α-Al2O3(0001), hydroxylated, 15.3 bridging OH groups/nm², reaction Fe(CO)5 → Fe(CO)4* + CO (neutral ligand's displacement), 1.37 nm² cell by r2SCAN+rVV10 -> length of the newly formed Fe-O bond in the product 2.14 Å